First-principles data

Task: estimate the SevenNet-0 (machine-learned potential) result for BiIn2SSe3 in C2/m, #12 (remark: doubtful: the cell and its end members may not have kept one structure).
Answer: energy of mixing from In2BiS4 and In2BiSe4 in the Imma structure 3.568 meV/atom

Task: estimate the DFT-PBEsol result for BiIn2S2Se2 in Imma, #74 (remark: doubtful: the cell and its end members may not have kept one structure).
Answer: energy of mixing from In2BiS4 and In2BiSe4 in the Imma structure 7.796 meV/atom

Task: estimate the DFT (LDA) result for In4Bi2SeS7 in Cm (remark: doubtful: it includes the strain energy of another functional's geometry).
Answer: energy of mixing from In2BiS4 and In2BiSe4 in the Imma structure 1.442 meV/atom